{"formula": "Rb2LuInF6", "sg": "R3", "xc": "r2SCAN+rVV10", "net magnetic moment μ [μB per atom]": 0.0}
{"formula": "NaInI4", "sg": "#31", "xc": "r2SCAN+rVV10", "net magnetic moment μ [μB per atom]": 0.0}
{"formula": "LiLaOI2", "sg": "#129", "xc": "r2SCAN+D4", "net magnetic moment μ [μB per atom]": 0.0}
{"formula": "Nb2VN3", "sg": "#189", "xc": "r²SCAN", "net magnetic moment μ [μB per atom]": 0.0}
{"formula": "Sc2FePd", "sg": "Fm-3m", "xc": "r²SCAN", "net magnetic moment μ [μB per atom]": 0.0}
{"formula": "ScTiAlB2", "sg": "#38", "xc": "r²SCAN", "net magnetic moment μ [μB per atom]": 0.0}
{"formula": "Pd5HgSe", "sg": "#123", "xc": "PBEsol", "net magnetic moment μ [μB per atom]": 0.0}
{"formula": "Sr(OH)F", "sg": "#31", "xc": "r²SCAN", "net magnetic moment μ [μB per atom]": 0.0}
{"formula": "Li3La7(BO3)8", "sg": "#1", "xc": "r²SCAN", "net magnetic moment μ [μB per atom]": 0.0}
{"formula": "TlCrSnS4", "sg": "#10", "xc": "r2SCAN+rVV10", "net magnetic moment μ [μB per atom]": 0.0}
{"formula": "KAu2As", "sg": "#129", "xc": "r²SCAN", "net magnetic moment μ [μB per atom]": 0.0}
{"formula": "Cs4ZrTe3Se", "sg": "#62", "xc": "r2SCAN+rVV10", "net magnetic moment μ [μB per atom]": 0.0}
{"formula": "RbNaBr2", "sg": "#166", "xc": "r²SCAN", "net magnetic moment μ [μB per atom]": 0.0}
{"formula": "Hg3TiTcO3F7", "sg": "#7", "xc": "r²SCAN", "net magnetic moment μ [μB per atom]": 0.0}
{"formula": "Rb2InBrCl2", "sg": "I4/mmm", "xc": "optB86b-vdW", "net magnetic moment μ [μB per atom]": 0.0}
{"formula": "Th4Re3Tc3Al2", "sg": "P-6m2", "xc": "r²SCAN", "net magnetic moment μ [μB per atom]": 0.0}
{"formula": "La2H5", "sg": "#123", "xc": "r²SCAN", "net magnetic moment μ [μB per atom]": 0.0}
{"formula": "zircon-type YAsO4", "sg": "#141", "xc": "HSE06", "net magnetic moment μ [μB per atom]": 0.0}
{"formula": "Li3NbO4", "sg": "#12", "xc": "r2SCAN+rVV10", "net magnetic moment μ [μB per atom]": 0.0}
{"formula": "wurtzite GaP", "sg": "P63mc", "xc": "HSE06", "net magnetic moment μ [μB per atom]": 0.0}
{"formula": "PdICl", "sg": "P21/c", "xc": "r2SCAN+rVV10", "net magnetic moment μ [μB per atom]": 0.0}
{"formula": "Li4MnRh6P6", "sg": "Im-3m", "xc": "r²SCAN", "net magnetic moment μ [μB per atom]": 0.0}
{"formula": "La6CuZn", "sg": "#123", "xc": "PBEsol", "net magnetic moment μ [μB per atom]": 0.0}
{"formula": "Tl4Ge3Te5", "sg": "P1", "xc": "r2SCAN+rVV10", "net magnetic moment μ [μB per atom]": 0.0}